Simulation summary

Crystal & System & Functional & Remark & Result \\
\hline
the gas-phase reaction PCl5 → PCl4 + Cl & - & ωB97M(2)//PBE0-D3(BJ) & - & bond dissociation enthalpy (BDE) at 298 K 234.8 kJ mol⁻¹ \\
gas-phase reaction GeH3(NEtMe) → GeH3 + NEtMe & - & CCSD(T)//PBE0-D3(BJ) & not checked against measurements & bond dissociation enthalpy (BDE) at 298 K 299.7 kJ mol⁻¹ \\
gas-phase reaction GeH2(NMe2)2 → GeH2(NMe2) + NMe2 & - & ωB97M-V//PBE0-D3(BJ) & not checked against measurements & bond dissociation enthalpy (BDE) at 298 K 290.3 kJ mol⁻¹; Δ$_{r}$G (298 K, 1 bar) 232 kJ mol⁻¹; Δ$_{r}$G (500 K, 1 bar) 191 kJ mol⁻¹; Δ$_{r}$G (700 K, 1 bar) 150 kJ mol⁻¹ \\
the gas-phase reaction Ge(OiPr)4 → Ge(OiPr)3 + OiPr & - & PBE0-D3(BJ) & not checked against measurements & bond dissociation enthalpy (BDE) at 298 K 371.8 kJ mol⁻¹; entropy of reaction, ΔS$_{rxn}$ (T = 298 K, P = 1 bar) 216 J/(mol K) \\
gas-phase reaction AlMe2Cl(PH3) → AlMe2Cl + PH3 & - & ωB97M-V//PBE0-D3(BJ) & this method missed its lab check & bond dissociation enthalpy (BDE) at 298 K 45.2 kJ mol⁻¹; Δ$_{r}$G (298 K, 1 bar) 3 kJ mol⁻¹; Δ$_{r}$G (500 K, 1 bar) -25 kJ mol⁻¹; Δ$_{r}$G (700 K, 1 bar) -53 kJ mol⁻¹ \\
the gas-phase reaction BMe2(dmp) → BMe2 + dmp & dmp: 3-dimethylaminopropyl & CCSD(T)//PBE0-D3(BJ) & not checked against measurements & bond dissociation enthalpy (BDE) at 298 K 492.7 kJ mol⁻¹ \\
gas-phase reaction ZrF4 → ZrF3 + F & - & r2SCAN-D4//PBE0-D3(BJ) & not checked against measurements & bond dissociation enthalpy (BDE) at 298 K 650.7 kJ mol⁻¹ \\
gas-phase reaction SiH3(OH) → SiH2(OH) + H & - & r2SCAN-D4//PBE0-D3(BJ) & - & bond dissociation enthalpy (BDE) at 298 K 367.7 kJ mol⁻¹ \\